Calculated properties

Q: What does r2SCAN+rVV10 give for a single carbon adatom on a bare AlN(101̄0) surface?
A: The distance to the nearest N atom (at its lowest site) is 1.26 Å, the height above the clean surface's outermost atom (at its lowest site) is 0.84 Å, the Bader charge (at its lowest site) is 0.17 e and the magnitude of its Hirshfeld spin moment (at its lowest site) is 0.50 μB.

Task: estimate the rev-vdW-DF2 result for an isolated C adatom on clean β-Mo₂N(001).
Answer: distance to the nearest N atom (at the easiest hop's saddle) 1.87 Å, height above the clean surface's outermost atom (at the easiest hop's saddle) 1.03 Å, Bader charge (at the easiest hop's saddle) -0.68 e and magnitude of its Hirshfeld spin moment (at the easiest hop's saddle) 0.00 μB

Q: What does rev-vdW-DF2 give for a single silicon adatom on the clean (001) face of tetragonal W₂N isostructural with β-Mo₂N (remark: the surface is metastable, as it has a lower form)?
A: The distance to the nearest N atom (at the easiest hop's saddle) is 2.29 Å, the height above the clean surface's outermost atom (at the easiest hop's saddle) is 1.65 Å, the Bader charge (at the easiest hop's saddle) is 0.06 e and the magnitude of its Hirshfeld spin moment (at the easiest hop's saddle) is 0.00 μB.

Task: estimate the r2SCAN+rVV10 result for a single carbon adatom on a bare TiN(100) surface.
Answer: distance to the nearest N atom (at the easiest hop's saddle) 1.68 Å, height above the clean surface's outermost atom (at the easiest hop's saddle) 1.02 Å, Bader charge (at the easiest hop's saddle) -0.38 e and magnitude of its Hirshfeld spin moment (at the easiest hop's saddle) 0.00 μB

Task: estimate the r2SCAN+rVV10 result for a single aluminum adatom on a bare GaN(101̄0) surface.
Answer: distance to the nearest N atom (at its lowest site) 1.90 Å, height above the clean surface's outermost atom (at its lowest site) 1.66 Å, Bader charge (at its lowest site) 0.93 e and magnitude of its Hirshfeld spin moment (at its lowest site) 0.55 μB